DFT results

We ran r²SCAN+rVV10 on GaN(0001) (0.75 ML OH and 0.25 ML H2O filling the Ga top sites) + 5.7 HCl adsorbed per nm² (1.05 nm² surface cell) (remark: a rebuilt layer, which a real surface needn't reach; from a provisional projection; the polar slab has an unscreened field; the starting surface has a lower form) and found that its H-N ICOHP (avg.), added H attached to 1 N is -8.96 eV and its ICOBI bond index of the H–N bonds, averaged over added H with N coordination number 1 is 0.81.
When a single Au adatom on TiN(111) with 1 ML of O occupying the sites of the next N layer (no chemical reaction with the support) is calculated with DFT (PBEsol) (remark: the same calculation in r2SCAN+rVV10 missed its lab check; rests on an intact structure that is metastable against reacting with the surface; an idealized termination), the adsorption energy relative to the isolated gas-phase atom (positive = exothermic) is 0.54 eV.
We ran harmonic transition-state theory on RPBE//rev-vdW-DF2 on loss of one H atom from adsorbed SiH3Br to the surface, forming SiH2Br* and H*, on Si-terminated TaSi2(10-12) (remark: it probably has a faster way to split; the reactant is unbound in this method, so this means little) and found that its log10 kf(200 °C) in s⁻¹ is 3.3, its log10 kf(300 °C) in s⁻¹ is 4.7 and its log10 kf(400 °C) in s⁻¹ is 5.8.
We ran r²SCAN-D4//ωB97X-D3(BJ) on the process ReOF4(g) + e⁻ → ReOF3(g) + F⁺(g) + 2e⁻ (remark: not checked against measurements) and found that its thermochemical threshold Eth(0 K) is 22.48 eV.
When adsorbed MoCl3 on the Mo–Si-terminated t-MoSi2(110) surface (t = tetragonal) is calculated with detailed balance with unit sticking on RPBE//rev-vdW-DF2 (remark: the same calculation in rev-vdW-DF2 missed its lab check on binding energies), the common logarithm of the desorption rate coefficient k_des in s⁻¹ at 200 °C is -14.0, the common logarithm of the desorption rate coefficient k_des in s⁻¹ at 300 °C is -8.4 and the common logarithm of the desorption rate coefficient k_des in s⁻¹ at 400 °C is -4.6.
We ran PBE0-D3(BJ)//ωB97X-D3(BJ) on CH3CCl3 → CCl3CH2 + H (gas phase) (parent molecule: 1,1,1-trichloroethane) (remark: not checked against measurements) and found that its bond dissociation energy D_0 is 4.22 eV.
When a Mo atom (in Cl3HMoO; bonded to O and 3 Cl, and to O of the surface) of the adsorbed product of the step O-MoCl4* + H2O → O-MoCl3(OH)* + HCl (earlier: MoCl5 binds at O-H and loses Cl as HCl) on hydroxylated α-Al2O3(0001), with 15.3 bridging OH per nm² (coverage 0.73 per nm²) is calculated with r²SCAN+rVV10 (remark: the product may have lower forms), the bond distance R(Mo–O) is 1.92 Å, the shortest Mo–Cl bond is 2.30 Å, the distance from Mo to its farthest bonded Cl neighbor is 2.37 Å, the Mo–O bond length to the surface is 1.73 Å and the vertical distance above the highest heavy atom of the adsorbate-free surface is 2.2 Å.
When loss of one Cl atom from adsorbed SiCl2CH3 to the surface, forming SiClCH3* and Cl*, on Si-terminated NiSi2(111) is calculated with rev-vdW-DF2 (remark: not checked against measurements), the ΔE_rxn (species adsorbed separately) is 0.16 eV.
When Ni substituting for Ru at the I1 intrinsic stacking fault on (0001) in Ru (P63/mmc) is calculated with r2SCAN meta-GGA, the Bader charge of Ni at the site nearest the fault plane is 0.02 e, the nearest-neighbor distance of Ni on the site nearest the fault plane is 2.649 Å, the Bader charge of Ni far from the fault is 0.02 e, the nearest-neighbor distance of Ni far from the fault is 2.626 Å and the ΔV_rel at a site remote from the fault plane is -2.4 Å³.
We ran ωB97X-D3(BJ) on the reactant complex of the gas-phase reaction Ru(C2H5)Cp(CO) + C6H5OH → RuH(OC6H5)(C2H5)Cp(CO) (singlet; second reactant: a molecular model of a phenolic hydroxyl; surface modeled: an oxidised carbon mask, or a resist) and found that its length of the H–O bond that is cleaved in the reaction is 0.98 Å, its H-O Mayer bond order (bond broken by the reaction) is 0.91, its Ru–H distance (bond formed in the reaction) is 2.66 Å, its ruthenium-hydrogen bond order from Mayer analysis for the bond that the reaction forms is 0.04, its Ru–O distance (bond formed in the reaction) is 3.57 Å and its ruthenium-oxygen bond order from Mayer analysis for the bond that the reaction forms is 0.00.
We ran r²SCAN+rVV10 on MeCHO adsorbed on amorphous SiO2 with 4.1 F per nm² (associative (non-dissociative) adsorption at 0.69 nm⁻²) (remark: not checked against measurements; one small patch, and a learned potential made the glass; the surface is metastable, as it has a lower form; at best metastable, as a reacted form is lower in r2SCAN+rVV10) and found that its adsorption energy (negative if bound) is -0.55 eV.
When the initial uptake of Mo(CO)6 after the inhibitor methanesulfonic acid (100 Pa; a layer with a one-molecule gap in each cell wherever it stays) on bare Mo(110) versus amorphous Si3N4 with 4.3 NH2 and 4.3 NH per nm² (at 10 Pa precursor) is calculated with transition-state theory on optB88-vdW//r²SCAN+rVV10 (no better than guessing on published processes) (remark: r2SCAN+rVV10 missed its lab check on sticking probabilities; first steps on ideal surfaces, not a film's selectivity; one patch of a glass that a learned potential made; the slab has a lower form; this approach missed its lab check on selectivity; uptake on Mo(110) may be too low; uptake on Si3N4 may be too high), the log10[uptake rate on Mo(110) / uptake rate on Si3N4] at 350 °C is -1.1.
We ran ωB97X-D3(BJ) on the gas-phase protolysis Rh(Me-amd)(CO)2 + HCl → RhCl(CO)2 + HMe-amd (HMe-amd: N,N'-dimethylacetamidine, Me-amd: N,N'-dimethylacetamidinate) and found that its distance between the Rh and N atoms of the reacting bond in the first reactant is 2.07 Å, its Mayer bond order of the reacting Rh-N bond in the first reactant is 0.93, its Hirshfeld charge q_Rh in reactant 1 is 0.22 e, its H–Cl interatomic distance for the bond undergoing reaction in the second reactant is 1.28 Å and its Mayer bond order (MBO) of the reactive H–Cl bond in the second reactant is 0.99.
When the reaction [C2H3O2]* + HfI4 → I* + [C2H3O2]HfI3 at a full inhibitor layer of acetic acid (bound by AcOH + NH2* → C2H3O2* + NH3; 4.3 per nm²) on amorphous Si3N4 surface with 4.3 NH2 nm⁻² and 4.3 NH nm⁻² (in-plane cell area 1.16 nm², pressure of the gas 10 Pa) is calculated with transition-state theory on ωB97M-V//r²SCAN+rVV10 (remark: not checked against measurements; its edge-sharing tetrahedra may be unusually reactive; one patch of a glass that a learned potential made; the slab has a lower form; with estimated vibrations), the lg(r_net / s⁻¹) per site, competing pathways excluded, T = 150 °C is -22.2, the lg(r_net / s⁻¹) per site, competing pathways excluded, T = 250 °C is -15.5 and the lg(r_net / s⁻¹) per site, competing pathways excluded, T = 350 °C is -12.2.
When antipolar orthorhombic (Pbca) HfO2 with Sb on 18.8% of the cation sites and compensating vacancies on 4.69% of the O sites (stress-free, one quasi-random Hf26Sb6O61 cell) is calculated with HSE06 on r²SCAN+rVV10 geometries (remark: not checked against measurements; a more distorted form of the stress-free antipolar phase is lower), the energy referenced to the polar Pca21 structure is 27.2 meV per formula unit.
We ran LAK on r²SCAN geometries on an O atom (bonded to 2 In and 1 Zn at 1.89 to 2.07 Å) in amorphous InGaZnO4 of low density (4.75 g/cm³) (defect-free, quenched sample 4) (remark: such values missed their lab check; a learned potential made the glass) and found that its ¹⁷O QCC (C_Q) is 4.50 MHz.
We ran ωB97M-V//r²SCAN+rVV10 on the etch step *Hf + *OH + HF(g) → *Hf-F + H2O(g) (HF turning OH into H2O) on a-HfO2, surface OH number density = 6.7 per nm² (1.19 nm² surface cell) (remark: not checked against measurements; a better way to the gas may need less; one patch of a glass that a learned potential made; other bonds change too) and found that its reaction energy of the product desorption step is 0.94 eV.
We ran r²SCAN+rVV10//rev-vdW-DF2 on breakdown of Mo(CH3)Cl already adsorbed on molybdenum (321) into MoCl* and CH3* (remark: this method puts whole depositions too far uphill) and found that its ΔE_rxn (species adsorbed separately) is -0.48 eV.
We ran r²SCAN with HSE06 band edges + a polaron self-interaction correction on Na on Hf's site in HfZrO4 (P-1) (an ordered alloy, in the growth that favours it most, with chemical potentials relative to the elements of -2.29 eV for Na and -9.21 eV for Hf) (remark: not checked against measurements) and found that its E_form at the VBM (q = -2) is 7.43 eV.
We ran r²SCAN ΔSCF on r²SCAN+rVV10 geometries on a surface Ru atom (bonded to H, 6 Al and 4 Ru, and to C and Ru of the adsorbate; 0.1 Å above the adsorbate-free surface's top heavy atom) beside intact adsorbed Ru(EtCp)2 on bare, unpassivated (110) RuAl (at a coverage of 1.00/nm²) (remark: its lab check passed, but had no case like this; partly dissociated, with a bond stretched by over 18%; its calibration, in a metal, may not carry over; at best metastable, as a reacted form is lower) and found that its Fermi-referenced Ru 3d5/2 XPS binding energy calibrated to a single measured peak is 278.97 eV.
We ran HSE06 on r²SCAN geometries on an In atom (bonded to 5 O; 3.78 Å from the defect) at an O vacancy holding one H (charge +1; as H on metal; the missing O was bonded to 1 In and 2 Ga; nearest metals Ga at 1.8 Å, In at 1.9 Å, Ga at 2.2 Å, Ga at 3.6 Å and Ga at 3.7 Å) in amorphous InGaZnO_x (In/Ga/Zn molar ratio 1/2/1) (remark: such values missed their lab check, which had only other elements; a learned potential made the glass; includes a lasting rearrangement of the glass) and found that its C_Q(¹¹⁵In) is 214 MHz.
We ran rev-vdW-DF2 with HSE06 band edges on substitutional manganese in diamond cubic Si (μi = μi(pure element) for every species) (remark: not checked against measurements) and found that its E_form (EF at midgap) is 2.17 eV and its favoured charge state with the Fermi energy at the middle of the band gap is 0.00 e.
We ran r²SCAN ΔSCF on r²SCAN+rVV10 geometries on a surface Cu atom (bonded to H and 9 Cu, and to Si of the adsorbate; 0.1 Å above the adsorbate-free surface's top heavy atom) beside reacted SiH3Cl (split into ClH2Si (on Cu) and H (on Cu)) on bare Cu(111) (coverage 1.14 per nm²) (remark: its lab check passed, but had no case like this; other products may be lower) and found that its Fermi-referenced Cu 2p3/2 XPS binding energy calibrated to a single measured peak is 933.09 eV, its XPS chemical shift of Cu 2p3/2 from the substrate component is 0.29 eV, its initial-state contribution to the Cu 2p3/2 core-level shift relative to the substrate peak is 0.37 eV and its final-state component of the Cu 2p3/2 CLS (referenced to the substrate line) is -0.08 eV.
When silver replacing gallium in beta-Ga2O3 (Ga site, CN = 6 (O), d_avg = 2.00 Å, M = 1 μB (q = +1), 2 μB (q = 0)) is calculated with r2SCAN meta-GGA, the generalised configuration coordinate offset ΔQ between the +1 and 0 charge states is 1.63 amu^½ Å and the maximum atomic displacement between charge states +1 and 0 is 0.13 Å.
We ran optB88-vdW//rev-vdW-DF2 on the reaction SiBr3I* → SiBr3* + I* on Si-terminated ZrSi2(021) (axes c < a < b) (remark: the same calculation in rev-vdW-DF2 missed its lab check; the saddle is mainly another motion than the bond's breaking) and found that its ETS − EIS, with the adsorbed reactant as initial state is 0.08 eV and its transition-state energy relative to the gas-phase reactant is -0.78 eV.
We ran a collision-limit estimate on CCSD(T)//PBE0-D3(BJ) with Lindemann falloff on the gas-phase reaction AlH2(CH3O) → AlH(CH3O) + H (remark: not checked against measurements) and found that its log10 of the upper-bound rate coefficient in s⁻¹ (300 °C, 100 Pa N2 buffer gas) is -15.7.
When V_O near the interfaces of a HfO2/SiO2 bilayer on Si(001) (2.6 Å into the amorphous SiO2 from interface 1, the upper (001) face of Si against SiO2, total charge 0, reaction: among the atoms of Si-Si + HF, a step that breaks F-H and forms Hf-O, O-Hf, Si-H and Si-F) is calculated with r²SCAN + harmonic transition-state theory (remark: one path at one site in one model; a more direct path may be much lower; only H's modes are counted; no tunnelling; not checked against measurements), the reverse H/D kinetic isotope effect at 125 °C is 3.0 and the reverse H/D kinetic isotope effect at 400 °C is 2.0.
When the reaction Hf(NO3)4 → HfN4O12* (with its ring open) on clean (0001) surface of cobalt (0.84 nm² supercell) is calculated with r²SCAN+rVV10 (remark: this method missed its lab check on barriers; a lower path may exist), the energy of the transition state with respect to the separated reactants is -2.63 eV.
When P-AlTi3C (structure optimized with r2SCAN) is calculated with LAK + Boltzmann transport with a constant mean free path (remark: the same calculation in r2SCAN missed its lab check; the lattice has imaginary phonons at 295 K in one or more functionals), the apparent Hall density at T = 295 K based on the magnitude of the average RH is 2.72 ×10²² cm⁻³ and the Hall mobility per nm of mean free path at 295 K is 1.39 cm²/(V s).
We ran LAK on r²SCAN geometries on an In atom (bonded to 5 O; 3.69 Å from the defect) at an O vacancy (charge 0; the missing O was bonded to 3 In; nearest metals In at 1.7 Å, In at 2.0 Å, In at 2.1 Å, In at 3.7 Å and In at 3.7 Å) in amorphous In-Ga oxide (In:Ga = 3:1) (remark: such values missed their lab check, which had only other elements; a learned potential made the glass; the structure isn't a minimum in HSE06; it may ionize in a larger cell) and found that its C_Q(¹¹⁵In) is -254 MHz.
When an N atom (bonded to 2 C and Si, and to Zr of the surface; one of 2 alike) of intact adsorbed SiMe2(NMe2)2 on hydroxylated monoclinic ZrO2 (-111) facet with 4.5 μ-OH groups per nm² (at a coverage of 0.75/nm²) is calculated with HSE06 ΔSCF on r²SCAN+rVV10 geometries (remark: its lab check passed, but had no case like this; a bond of the surface opens), the N 1s binding energy (referenced to the vacuum level of the adsorbate-free surface, calibrated to one measured line) is 403.96 eV.
When Ti(cyclo[CCHCHCHCH])Cl3 adsorbed on Al-terminated γ-TiAl(110) is calculated with optB88-vdW//rev-vdW-DF2 (remark: the same calculation in rev-vdW-DF2 missed its lab check), the formation energy ΔEf with respect to solid titanium and gaseous CH4, HCl and H2 is -0.36 eV.